Calculated properties

ωB97M-V/SMD//B3LYP-D4 gives Ge–Si bond oxidation in GeH(OH)2-SiH3 (SiGe cluster model) by aqueous H2O2 (3 further explicit waters, etchant at 1 mol/L, multistep oxidation) (remark: this method missed its lab check; no saddle was found, so a constrained structure stands in for it) a relative Gibbs energy of the third transition state (Si-O bond formation, 25 °C, separated reactants = 0) of 38.0 kJ mol⁻¹.
HSE06-D3(BJ)//r2SCAN+rVV10 with a ωB97M-V cluster correction gives the etch step (*Si)SiH2Cl + HF(g) + H2O(g) → *SiH + H2O(g) + SiH2ClF(g) (HF breaking the last Si-Si back bond, with H2O as the proton's relay) on slab of Si(111) whose top-layer atoms are each capped with one H (1.15 nm² cell) (remark: r2SCAN+rVV10 missed its lab check on barriers) an energy barrier from the adsorbed reactants to the transition state of 1.06 eV, a transition-state energy relative to the separated reactants of 0.42 eV, a ΔE‡_rev (adsorbed products → TS) of 1.94 eV and a ΔE_overall (maximum of later-state minus earlier-state energy, incl. desorption) of 1.16 eV.
optB88-vdW//rev-vdW-DF2 predicts that cyclo[CH2CH2CH2CH2CH2CH] adsorbed on Al-terminated RuAl(100) (remark: the same calculation in rev-vdW-DF2 missed its lab check) has a formation energy relative to CH4(g) and H2(g) of 3.58 eV.
r2SCAN on r2SCAN+rVV10 geometries gives a C atom (in C6H18HfN3; bonded to 3 H and N; one of 6 alike) of the adsorbed product of the step Hf(NMe2)4 → Hf(NMe2)3* + NMe2* on bare hexagonal La2O3(0001) surface (coverage 0.83 per nm²) (remark: the product may have lower forms; a little less sure, as it converged slowly) a final-state Bader charge of C, including the core-hole charge of -0.74 e and an adsorbate's uptake of Bader electrons in response to core ionisation (overstates the charge transfer) of 0.18.
RPBE//rev-vdW-DF2 gives SiH2Cl2 adsorbed on Sc/Si-terminated ScSi(010) (axes c < a < b) (remark: the same calculation in rev-vdW-DF2 missed its lab check on binding energies; some starts fell apart, so it may be short-lived) a ΔG_ads (harmonic approximation, 200 °C, 10 Pa) of -0.39 eV, a ΔG_ads (harmonic approximation, 300 °C, 10 Pa) of -0.16 eV and a ΔG_ads (harmonic approximation, 400 °C, 10 Pa) of 0.07 eV.
r2SCAN+rVV10 predicts that oxygen vacancy near the a-HfO2/a-InGa3Zn2O8 interface (5.5 Å into the amorphous HfO2 from interface 2, total charge 0, reaction: the O vacancy + H2 → 2 H on its cations) (remark: one path at one site in one model; the start was held apart, and is no minimum; the H2 is bound to the site; may include a change elsewhere in the stack; not checked against measurements) has a relative energy of the initial state (zero: separated neutral site and H2 gas molecule) of 0.59 eV.
DD-PBE0 predicts that a-In-Ga-Zn-O (In:Ga:Zn = 1:2:1) containing an F_i defect (at a site where it rests at charge -1 as a fluoride ion, with F bonded to Ga at 2.16 Å, Zn at 2.17 Å, In at 2.31 Å, Fermi level at the conduction band minimum, against ½F2) (remark: a learned potential made the glass; not checked against measurements; one site in one model; includes a lasting rearrangement of the glass) has a defect formation energy, q = -1 of -3.48 eV.
transition-state theory on ωB97M(2)//PBE0-D3(BJ) gives the gas-phase reaction Rh(hfac)(cod) + H2 → RhH(cod) + Hhfac (cod: 1,5-cyclooctadiene, hfac: hexafluoroacetylacetonato) (remark: not checked against measurements; the saddle lies below the separated products; oxidative addition wasn't searched) a log10(k′/s⁻¹), with k′ the pseudo-first-order rate constant at 100 Pa co-reactant and 200 °C of -12.7, a log10(k′/s⁻¹), with k′ the pseudo-first-order rate constant at 100 Pa co-reactant and 300 °C of -8.5 and a log10(k′/s⁻¹), with k′ the pseudo-first-order rate constant at 100 Pa co-reactant and 400 °C of -5.6.
r2SCAN+rVV10 gives a T-phase (P4mm) BaTiO3 (001) layer between two grounded V (001) contacts (16 cation planes thick, ending in TiO2 below and BaO above, bcc V strained to fit the film, abrupt single-domain model, polarized away from the top interface, reached by spontaneous reversal from the opposite polarity) (remark: not checked against measurements; the electrode is strained by up to 5.9%) a strain normal to the interface at the film's mid-thickness, taking bulk with the same in-plane lattice as zero of 0.3 %.
binary-encounter-Bethe (BEB) theory on Hartree-Fock orbitals with an ωB97M-V threshold predicts that gaseous Fe(NO)2 (name: dinitrosyliron) (remark: not checked against measurements; its ionization threshold is unsure; Hartree-Fock's electronic state may differ from DFT's; spin-contaminated) has a peak total electron-impact ionisation cross-section of 8.33 Å² and an electron energy at the ionization cross section maximum of 101 eV.
PBE0-D3(BJ) predicts that the gas-phase reaction ZnMe(nBu) → ZnHMe + C4H8 (C4H8: 1-butene) (remark: not checked against measurements) has a heat of reaction at 298 K (ΔH, negative if exothermic) of 105.1 kJ mol⁻¹ and a ΔS of reaction at T = 298 K and p = 1 bar of 134 J/(mol K).
HSE06 on r2SCAN+rVV10 geometries predicts that wurtzite GaN doped with 33.3% In on the cation sites ((0001) film at -3% biaxial strain, one quasi-random Ga32In16N48 cell, lowest unconstrained path found for polarization reversal in 48 formula units) (remark: not checked against measurements) has a switching barrier E_b of 107.3 meV per formula unit.
HSE06 ΔSCF on r2SCAN+rVV10 geometries gives an O atom (in ClHHfO; bonded to H and Hf) of the adsorbed product of the step (O)2HfCl2* + H2O → (O)2HfCl(OH)* + HCl (earlier: HfCl4 binds at O-H and loses Cl as HCl, then the grafted group loses Cl as HCl to another O-H) on amorphous SiO2 with a surface OH density of 4.1 nm⁻² (coverage 0.69 per nm²) (remark: not checked against measurements; one small patch, and a learned potential made the glass; the surface is metastable, as it has a lower form; the product may have lower forms) an O 1s binding energy shift relative to O bonded to 2 H in gas-phase H2O of -1.98 eV.
DFT-r2SCAN predicts that an O atom (bonded to 3 In; 2.01 Å from the defect) at interstitial H (charge +1; as a hydroxyl; nearest metals In at 2.4 Å, In at 2.5 Å, In at 2.6 Å, In at 2.8 Å and In at 3.3 Å) in amorphous InZnO_x (In/Zn = 5/1) (remark: such values missed their lab check; a learned potential made the glass) has a C_Q (e²qQ/h) of ¹⁷O of -2.11 MHz and an EFG asymmetry parameter η of 0.69.
r2SCAN+rVV10 predicts that the reaction [C4H9O3P]H* + Ru(EtCp)2 → [C4H9O3P]Ru(EtCp)* + EtCpH (Ru(EtCp)2 = bis(ethylcyclopentadienyl)ruthenium) at a full inhibitor layer of butylphosphonic acid (bound by BuPO3H2 + OH* → PC4H10O3* + H2O; 3.4 per nm²) on OH-terminated amorphous TiO2 (4.1 OH nm⁻²) (1.46 nm² cell) (remark: not checked against measurements; one patch of a glass that a learned potential made) has a transition-state energy relative to the separated reactants of 1.88 eV, an E_a from the adsorbed state of 2.77 eV, a reaction energy before product desorption, relative to the separated reactants of 0.41 eV and a net reaction energy with reactants and products at infinite separation of 1.75 eV.
harmonic transition-state theory on rev-vdW-DF2 gives the surface dissociation step AlH(CH3)* + * → Al(CH3)* + H* on Al/Co-terminated CoAl(110) (remark: this method missed its lab check on barriers) a base-10 logarithm of the per-site reverse rate constant in s⁻¹ at 300 °C and unit coverages of 11.8.
r2SCAN-D4//PBE0-D3(BJ) predicts that the gas-phase reaction TaMe → Ta + Me (remark: spin-orbit coupling is treated only roughly) has a bond dissociation enthalpy at 298 K of 220.0 kJ mol⁻¹.
PBE0-D3(BJ)/SMD//B3LYP-D4 predicts that the aqueous cleavage of the Ga-O bond of Ga(OH)2(H2O)-OSn(OH)3 (a cluster model of an oxide of In, Ga, Zn or Sn, such as IGZO or ITO) by HF2⁻ (3 further explicit waters, etchant at 1 mol/L, a path on which the metal first binds the new group) (remark: this method missed its lab check; the metal has fewer neighbors than in many solids, so may react far more easily than its film; the metal may hold too few waters; ωB97M-V's barriers on metals are below measured ones; forms with a further bridge, which can be much lower, were left out) has an activation free energy at 25 °C (largest rise from the reactants or any earlier minimum) of 16.6 kJ mol⁻¹ and a log10 k (Eyring, per bond, k in s⁻¹, 25 °C, 1 M etchant) of 9.9.
r2SCAN+rVV10 predicts that the etch step *Ga + *OH + HF(g) + HF(g) → *Ga-F + HF(g) + H2O(g) (HF turning OH into H2O, with a second HF as the proton's relay, with its F going to Ga) on amorphous InGaZnO4 (6.9 OH/nm²) (1.16 nm² cell) (remark: one patch of a glass that a learned potential made; the surface is metastable, as it has a lower form) has a zero-point energy correction to the reaction energy, from separated reactants to separated products of 0.00 eV.
DFT-PBEsol predicts that a 5-atom Pt cluster on Ta(110) (lowest form found, unreacted with the surface) (remark: the same calculation in r2SCAN+rVV10 missed its lab check) has an E_b/n relative to isolated adatoms (positive = attractive) of 0.03 eV, an energy required to detach a single atom from the cluster onto the bare surface as an isolated adatom of 0.08 eV, an excess energy per atom relative to the bulk metal of -1.27 eV and a ΔE of fission into supported clusters of size 3 and 2 of 0.25 eV.
r2SCAN on HSE06 geometries predicts that C on N's site next to interstitial H in wurtzite AlN [P63mc] (charge +1, spin 1/2, about Cs symmetry, nucleus: Al with 3 N at 1.84 to 1.85 Å and 1 C at 2.22 Å, 2.22 Å from the atom with the most spin) has a ²⁷Al nuclear quadrupole coupling constant (NQCC) of 20.2 MHz and a net spin within the atom's Voronoi cell of 0.048 electrons.
PBEsol ΔSCF on r2SCAN+rVV10 geometries predicts that a C atom (in C2H5Zn; bonded to 3 H and C) of the adsorbed product of the step O-H* + ZnEt2 → O-ZnEt* + C2H6 on hydroxylated m-HfO2(-111) slab with 2.3 singly coordinated and 2.3 bridge-bonded OH groups per nm² of surface (coverage 0.76 per nm²) (remark: its lab check passed, but had no case like this; the product may have lower forms) has a C 1s core-level binding energy (CLBE, from the surface's pre-adsorption vacuum level, aligned to one measured peak) of 289.44 eV.
ωB97X-D3(BJ) gives gaseous V(O)H (name: hydridooxovanadium) a V–O distance of 1.565 angstrom, a V–H distance of 1.733 angstrom and a θ(H–V–O) of 124 °.
PBE0-D3(BJ) gives gaseous YCl2(NHMe) a distance from the central Y to the ligand Cl atom of 2.464 angstrom, a distance from the central Y to the ligand N atom of 2.091 angstrom, an IAO net atomic charge on the central yttrium atom of 1.30 e and a q(Y) of the central atom from Bader analysis of 2.13 e.